Calculated properties

| Crystal | System | Method | Largest Cl–Sb–O bond angle [°] |
|---|---|---|---|
| gaseous SbCl3(OMe2) | name: trichloro(dimethyl ether)antimony | ωB97X-D3(BJ) | 172 |